Calculated properties

Ta2MoCr (No. 123); r2SCAN meta-GGA; position of the reflectivity dip 580 nm; dip reflectivity R_dip 50 %